DFT results

[rev-vdW-DF2] Rh(acac)(CO)2 adsorbed on Rh(211) precovered with 7.9 O per nm², 1.78 nm² cell, acac: acetylacetonate (remark: the surface itself rearranges): shortest bond from adsorbate Rh to surface Rh = 2.90 Å, shortest bond from adsorbate C to surface Rh = 2.28 Å, longest C-C bond length within the adsorbate = 1.50 Å, longest Rh-O bond length within the adsorbate = 2.06 Å, longest C-O bond length within the adsorbate = 1.27 Å, Rh-C bond length within the adsorbate = 1.86 Å